- cubic Fe7Ir [Im-3m]: r²SCAN formation energy from the elements -0.10 eV per atom
- monoclinic TaI2ClF6 [C2/c]: r²SCAN formation energy from the elements -2.26 eV per atom
- orthorhombic CsGeBrCl2 [Pna21]: r²SCAN formation energy from the elements -1.41 eV per atom
- orthorhombic Ba5Zn44P10 [Cmmm]: r²SCAN formation energy from the elements -0.31 eV per atom
- tetragonal SrScAs [I4/mmm]: r2SCAN+rVV10 formation energy from the elements -1.10 eV per atom
- β-SnS [Cmcm]: r2SCAN+rVV10 formation energy from the elements -0.50 eV per atom [observed: SnS (Pnma): formation enthalpy -0.5182 eV/atom (298 K)]
- monoclinic Ba(N3)I [P21/m]: r²SCAN formation energy from the elements -0.77 eV per atom
- monoclinic PbSnCl4 [P21/m]: r2SCAN+rVV10 formation energy from the elements -1.34 eV per atom
- orthorhombic InSnO3F [Amm2]: r2SCAN+rVV10 formation energy from the elements -2.08 eV per atom
- Cs3AuSn4 [Pmmn]: r²SCAN formation energy from the elements -0.43 eV per atom
- tetragonal LiAl2 [I41/amd]: r²SCAN formation energy from the elements -0.09 eV per atom
- monoclinic Li4FeSb2 [Cm]: r²SCAN formation energy from the elements -0.50 eV per atom
- Lu3Y7In6 [P-62m]: r²SCAN formation energy from the elements -0.50 eV per atom
- LaBiTa2O8 [C2]: r2SCAN+rVV10 formation energy from the elements -3.00 eV per atom
- Mg2Al [P-62m]: r²SCAN formation energy from the elements 0.01 eV per atom
- monoclinic Hg4TaCl6 [C2/m]: r2SCAN+rVV10 formation energy from the elements -1.05 eV per atom
- trigonal Tl6O2Se [P31m]: r2SCAN+rVV10 formation energy from the elements -0.56 eV per atom
- CsInBr2 [P4/mmm]: vdW-DF-cx formation energy from the elements -1.22 eV per atom
- hexagonal AcPtBi [P63mc]: r²SCAN formation energy from the elements -1.07 eV per atom
- monoclinic YAs2P3 [P21/m]: r²SCAN formation energy from the elements -0.52 eV per atom
- monoclinic NbTeCl3 [C2]: r2SCAN+rVV10 formation energy from the elements -1.18 eV per atom
- tetragonal Lu2BiO2 [I4/mmm]: r2SCAN+rVV10 formation energy from the elements -2.92 eV per atom
- fluorite-type YH2: r2SCAN+rVV10 formation energy from the elements -0.82 eV per atom [observed: formation enthalpy -221.8 kJ/mol (cubic, 298 K)]
- monoclinic GePoO4 [P2/c]: r²SCAN formation energy from the elements -1.38 eV per atom
- rhombohedral Li3AlF6 [R3]: BEEF-vdW formation energy from the elements -3.34 eV per atom [observed: Li3AlF6 (rhomb): formation enthalpy -3376.5 kJ/mol (298 K)]
- Zr2CS MAX phase: r²SCAN formation energy from the elements -1.55 eV per atom
- hexagonal LiBC [P63/mmc]: r2SCAN+rVV10 formation energy from the elements -0.45 eV per atom
- orthorhombic Li2Ge4O9 [Pca21]: r²SCAN formation energy from the elements -1.93 eV per atom
- orthorhombic YMgNiAl3 [Cmcm]: r²SCAN formation energy from the elements -0.53 eV per atom
- TlCuBe2Te4 [Pc]: r²SCAN formation energy from the elements -0.29 eV per atom
- tetragonal Na2InNbS4 [I-42m]: r2SCAN+rVV10 formation energy from the elements -1.06 eV per atom
- rhombohedral RbNa2Au3Bi2 [R-3m]: r2SCAN+rVV10 formation energy from the elements -0.36 eV per atom